Calculated properties

Carbon interstitial at an ⟨a⟩ edge dislocation with (0001) glide plane in Ru (ruthenium) [No. 194] (b = 1/3⟨11-20⟩, ξ ∥ ⟨1-100⟩, gliding on (0001), periodic images of the defect 9.3 Å apart along the line) was studied in DFT (PBEsol), where its distance from C to its nearest atom (in the bulk) equals 1.99 Å and its Löwdin charge of C (in the bulk) equals -0.61 e.

Within DFT (PBEsol), interstitial C at the 1/2⟨111⟩ screw dislocation in W [Im-3m] (Burgers vector 1/2⟨111⟩, line along ⟨111⟩, one defect per 8.2 Å of line) is found to have a distance from C to its nearest atom (at the core) of 2.11 Å, a Löwdin charge of C (at the core) of -0.72 e, a distance of its best site from the core's centre of 1.4 Å and an excess Voronoi volume of its best site in the clean core of 2.8 %.

Substitutional C on the Si site at a perfect screw dislocation in Si (silicon) [No. 227] (Burgers vector 1/2⟨110⟩, line along ⟨110⟩, core structure: glide set, reconstructed with a double period, one defect per 15.4 Å of line) was studied in DFT (r2SCAN), where its distance from C to its nearest atom (at the core, charge 0) equals 1.96 Å, its Löwdin charge of C (at the core, charge 0) equals -0.79 e, its distance of its best site from the core's centre (charge 0) equals 4.1 Å and its excess Voronoi volume of its best site in the clean core (charge 0) equals -3.7 %.

C on Ga's site at the Ga core of the 90° Shockley partial in GaAs [F-43m] (Burgers vector 1/6⟨112⟩, line along ⟨110⟩, glide plane (111), core structure: glide set, with the double-period reconstruction, one defect per 16.0 Å of line) was studied in DFT (r2SCAN), where its distance from C to its nearest atom (at the core, charge +1) equals 2.05 Å, its Löwdin charge of C (at the core, charge +1) equals -0.53 e, its distance of its best site from the core's centre (charge +1) equals 3.1 Å and its excess Voronoi volume of its best site in the clean core (charge +1) equals 3.8 %.

C_i at the pure edge dislocation, b = (1/2)⟨110⟩, in Cu (copper) [No. 225] (b = 1/2⟨110⟩, line direction ⟨112⟩, slip plane (111), defect spacing of 8.7 Å along the line) was studied in DFT (PBEsol), where its distance from C to its nearest atom (in the bulk) equals 1.9 Å and its Löwdin charge of C (in the bulk) equals -1.38 e.